Sc2Bi2TeSe (P4mm, tetragonal); DFT-r2SCAN; volume: 26 Å³ per atom